We ran HSE06 hybrid DFT on Li5Mn3O8 (P1) and found that its calculated band gap is 2.54 eV.